Simulation summary

Compound & Space group & Functional & Result & experimental value \\
\hline
Be$_4$Si$_{11}$H$_{21}$ & P$\bar{1}$ & r2SCAN with independent particles and HSE06's gap, at long wavelengths & independent-particle birefringence Δn in the long-wavelength limit 0.386; static refractive index in the independent-particle approximation 2.02 & - \\
Na$_2$LaTcO$_6$ & P2$_1$ & r2SCAN with independent particles and HSE06's gap, at long wavelengths & independent-particle birefringence Δn in the long-wavelength limit 0.183; static refractive index in the independent-particle approximation 2.28 & - \\
YZr$_9$O$_{20}$ & P1 & an independent-particle absorption spectrum (r2SCAN, shifted to HSE06's gap) & independent-particle birefringence Δn in the long-wavelength limit 0.083; polarization anisotropy of the absorption onset 0.04 eV; static refractive index in the independent-particle approximation 2.20; independent-particle electronic dielectric constant 4.85; theoretical maximum solar cell efficiency for a film 100 nm thick 12.1 %; calculated blueshift of the optical absorption onset from the electronic band gap 0.04 eV & - \\
AlSbO$_4$ & I4$_1$md & r2SCAN with independent particles and G0W0's gap, at long wavelengths & independent-particle birefringence Δn in the long-wavelength limit 0.080; static refractive index in the independent-particle approximation 1.81 & - \\
In$_6$Ga$_4$Te$_{25}$ & P4/m & an independent-particle absorption spectrum (r2SCAN+rVV10, shifted to HSE06's gap) & independent-particle birefringence Δn in the long-wavelength limit 0.722; polarization anisotropy of the absorption onset 0.36 eV; static refractive index in the independent-particle approximation 3.59; independent-particle electronic dielectric constant 12.88; theoretical maximum solar cell efficiency for a film 50 nm thick 16.9 %; calculated blueshift of the optical absorption onset from the electronic band gap 0.12 eV & - \\
Al$_5$Nb$_3$O$_{12}$ & P6$_3$/mmc & r2SCAN+rVV10 with independent particles and HSE06's gap, at long wavelengths & independent-particle birefringence Δn in the long-wavelength limit 0.725; static refractive index in the independent-particle approximation 2.49 & - \\
perovskite CaMoO$_3$ & - & r2SCAN+U with independent particles and r2SCAN+U's gap, at long wavelengths & independent-particle birefringence Δn in the long-wavelength limit 0.115; static refractive index in the independent-particle approximation 2.47 & - \\
YZr3Ni5Sb5 & P1 & r2SCAN with independent particles and HSE06's gap, at long wavelengths & independent-particle birefringence Δn in the long-wavelength limit 0.032; static refractive index in the independent-particle approximation 4.07 & - \\
Ba2CuO3 & Immm & r2SCAN+U with independent particles and r2SCAN+U's gap, at long wavelengths & independent-particle birefringence Δn in the long-wavelength limit 0.772; static refractive index in the independent-particle approximation 2.42 & - \\
Ag$_2$In$_2$Te$_3$S & C2 & r2SCAN+rVV10 with independent particles and HSE06's gap, at long wavelengths & independent-particle birefringence Δn in the long-wavelength limit 0.025; static refractive index in the independent-particle approximation 2.90 & - \\
GaO & Pbca & r2SCAN with independent particles and HSE06's gap, at long wavelengths & independent-particle birefringence Δn in the long-wavelength limit 0.129; static refractive index in the independent-particle approximation 1.99 & - \\
Fe2CrVO6 & R3 & r2SCAN+U with independent particles and r2SCAN+U's gap, at long wavelengths & independent-particle birefringence Δn in the long-wavelength limit 0.173; static refractive index in the independent-particle approximation 2.63 & - \\
GaGeSe & R$\bar{3}$m & r2SCAN+D4 with independent particles and HSE06's gap, at long wavelengths & independent-particle birefringence Δn in the long-wavelength limit 0.074; static refractive index in the independent-particle approximation 3.02 & - \\
In$_2$Te$_3$Se$_2$ & Cm & r2SCAN+rVV10 with independent particles and HSE06's gap, at long wavelengths & independent-particle birefringence Δn in the long-wavelength limit 0.631; static refractive index in the independent-particle approximation 3.28 & - \\
Ra$_2$CuO$_3$ & Cmcm & r2SCAN+U with independent particles and r2SCAN+U's gap, at long wavelengths & independent-particle birefringence Δn in the long-wavelength limit 0.323; static refractive index in the independent-particle approximation 2.36 & - \\
YCuO$_3$ & Pnma & r2SCAN+U+rVV10 with independent particles and r2SCAN+U+rVV10's gap, at long wavelengths & independent-particle birefringence Δn in the long-wavelength limit 0.438; static refractive index in the independent-particle approximation 3.09 & - \\
RbKTe2 & P-62m & r2SCAN+rVV10 with independent particles and HSE06's gap, at long wavelengths & independent-particle birefringence Δn in the long-wavelength limit 0.740; static refractive index in the independent-particle approximation 2.13 & - \\
Lu$_2$CuO$_4$ & I4/mmm & r2SCAN+U with independent particles and r2SCAN+U's gap, at long wavelengths & independent-particle birefringence Δn in the long-wavelength limit 0.431; static refractive index in the independent-particle approximation 2.36 & - \\
BP & P6$_3$/mmc & r2SCAN with independent particles and HSE06's gap, at long wavelengths & independent-particle birefringence Δn in the long-wavelength limit 1.588; static refractive index in the independent-particle approximation 3.35 & BP (F-43m): refractive index = 3.32 (at 488 nm, 298 K, Brewster angle) \\
Cd$_2$TiNbO$_6$ & R$\bar{3}$ & r2SCAN with independent particles and HSE06's gap, at long wavelengths & independent-particle birefringence Δn in the long-wavelength limit 0.035; static refractive index in the independent-particle approximation 2.15 & - \\
La2CuAlO6 & R-3 & r2SCAN+U with independent particles and r2SCAN+U's gap, at long wavelengths & independent-particle birefringence Δn in the long-wavelength limit 0.014; static refractive index in the independent-particle approximation 2.62 & - \\
Ba$_2$PrAsS$_2$ & I4/mmm & r2SCAN+rVV10 with independent particles and HSE06's gap, at long wavelengths & independent-particle birefringence Δn in the long-wavelength limit 0.663; static refractive index in the independent-particle approximation 3.02 & - \\
Ba$_3$CdTe$_5$ & P6$_3$/m & r2SCAN+rVV10 with independent particles and HSE06's gap, at long wavelengths & independent-particle birefringence Δn in the long-wavelength limit 0.090; static refractive index in the independent-particle approximation 2.81 & - \\
Ca2FeOsO6 & R32 & r2SCAN+U with independent particles and r2SCAN+U's gap, at long wavelengths & independent-particle birefringence Δn in the long-wavelength limit 0.069; static refractive index in the independent-particle approximation 2.71 & - \\
BaTb2S4 & Pnma & r2SCAN+rVV10 with independent particles and HSE06's gap, at long wavelengths & independent-particle birefringence Δn in the long-wavelength limit 0.050; static refractive index in the independent-particle approximation 2.35 & - \\
K2Se3 & Immm & an independent-particle absorption spectrum (r2SCAN+rVV10, shifted to HSE06's gap) & independent-particle birefringence Δn in the long-wavelength limit 1.628; polarization anisotropy of the absorption onset 1.52 eV; static refractive index in the independent-particle approximation 2.96; independent-particle electronic dielectric constant 8.77; theoretical maximum solar cell efficiency for a film 100 nm thick 9.0 %; calculated blueshift of the optical absorption onset from the electronic band gap 0.86 eV & - \\
Zn$_3$Ga$_2$Te$_4$ & Pmm2 & r2SCAN+rVV10 with independent particles and HSE06's gap, at long wavelengths & independent-particle birefringence Δn in the long-wavelength limit 0.087; static refractive index in the independent-particle approximation 3.09 & - \\
DyCuO3 & Pnma & r2SCAN+U+rVV10 with independent particles and r2SCAN+U+rVV10's gap, at long wavelengths & independent-particle birefringence Δn in the long-wavelength limit 0.217; static refractive index in the independent-particle approximation 3.32 & - \\
K$_2$TeSe & P31m & r2SCAN with independent particles and HSE06's gap, at long wavelengths & independent-particle birefringence Δn in the long-wavelength limit 0.668; static refractive index in the independent-particle approximation 2.09 & - \\
TiMo6S8 & P1 & an independent-particle absorption spectrum (r2SCAN, shifted to HSE06's gap) & independent-particle birefringence Δn in the long-wavelength limit 0.382; polarization anisotropy of the absorption onset 0.03 eV; static refractive index in the independent-particle approximation 4.61; independent-particle electronic dielectric constant 21.21; theoretical maximum solar cell efficiency for a film 100 nm thick 23.3 %; calculated blueshift of the optical absorption onset from the electronic band gap 0.10 eV & - \\
ilmenite-type CuVO$_3$ & R$\bar{3}$ & r2SCAN+U with independent particles and r2SCAN+U's gap, at long wavelengths & independent-particle birefringence Δn in the long-wavelength limit 0.364; static refractive index in the independent-particle approximation 4.36 & - \\
Dy$_2$Se$_3$ & Pnma & r2SCAN with independent particles and G0W0's gap, at long wavelengths & independent-particle birefringence Δn in the long-wavelength limit 0.074; static refractive index in the independent-particle approximation 2.76 & - \\